Q: What does PBEsol give for Al4P2AsSb [I-42m]?
A: The hole eff. mass (directional harmonic avg.) is 0.266 mₑ, the Hill-averaged shear modulus GH is 38.96 GPa, the Young's modulus (Voigt–Reuss–Hill average) is 99.23 GPa, the single-crystal elastic constant C11 is 109.1 GPa and the single-crystal elastic constant C12 is 55.44 GPa.